Ti5Ge (100) [Cmmm, No. 65], 5.8-Å-thick slab by DFT-r2SCAN → specific surface energy 1.81 J m⁻²
LaPtAuSi2 (100) [P4/nmm, No. 129], 6.5-Å-thick slab by DFT-HSE06 (remark: doubtful: it includes the strain energy of another functional's geometry) → specific surface energy 1.43 J m⁻²
TlSe-type In0.5Ga0.5Se (100), 12.1-Å-thick slab by DFT-r2SCAN → specific surface energy 0.17 J m⁻²
BaNiRuGe2 (100) [I-4m2, No. 119], 6.1-Å-thick slab by DFT-r2SCAN → specific surface energy 1.26 J m⁻²
strontium carbonate (010) [P2_1/m, No. 11], 7.6-Å-thick slab by SevenNet-l3i5 (machine-learned potential) → specific surface energy 0.68 J m⁻²
double perovskite Cs2AgAuCl6 (100) [I4/mmm, No. 139], 7.2-Å-thick slab by DFT-HSE06 → specific surface energy 0.09 J m⁻²
Cs2LiFeCl6 [Fm-3m], (110) surface, 14.1 Å film by DFT-PBEsol (remark: not the ground state) → specific surface energy 0.17 J m⁻²
ScAgZn2 [Fm-3m], (110) surface, 18.0 Å film by r2SCAN+SOC (remark: doubtful: it includes the strain energy of another functional's geometry) → specific surface energy 1.27 J m⁻²
ordered Ga0.2Al0.8N (100) [I-4, No. 82], 7.0-Å-thick slab by DFT-r2SCAN → specific surface energy 4.36 J m⁻²
lutetium orthoniobate (001) [C2/m, No. 12], 6.7-Å-thick slab by DFT-PBEsol → specific surface energy 1.10 J m⁻²
Nb2Mo (001) [I4/mmm, No. 139], 19.4-Å-thick slab by DFT (LDA) (remark: doubtful: it includes the strain energy of another functional's geometry) → specific surface energy 3.00 J m⁻²
TlCdBr3 (010) [Pnma, No. 62], 6.1-Å-thick slab by N12 (remark: doubtful: it includes the strain energy of another functional's geometry) → specific surface energy 0.05 J m⁻²
Ca2MgS3 (100) [Immm, No. 71], 11.6-Å-thick slab by DFT-HSE06 → specific surface energy 0.96 J m⁻²
HoAu2 (001) [I4/mmm, No. 139], 9.0-Å-thick slab by DFT-PBEsol → specific surface energy 1.25 J m⁻²
NiCu4Al5 [P4/mmm], (101) surface, 8.7 Å film by DFT-HSE06 (remark: doubtful: it includes the strain energy of another functional's geometry) → specific surface energy 1.40 J m⁻²
Sr3Cu2Ge3 (001) [Cmcm, No. 63], 7.9-Å-thick slab by PET-OMat-S (machine-learned potential) → specific surface energy 0.82 J m⁻²